When Ta(NMe2)5 adsorbed on dried amorphous SiO2, with strained, exposed Si and 1.4 free OH per nm² (non-dissociative adsorption, θ = 0.69 nm⁻²) is calculated with RPBE-D3//r2SCAN+rVV10 (remark: the same calculation in r2SCAN+rVV10 missed its lab check; one small patch, and a learned potential made the glass; the surface is metastable, as it has a lower form; at best metastable, as a reacted form is lower in r2SCAN+rVV10), the adsorption energy (negative if bound) is -1.30 eV.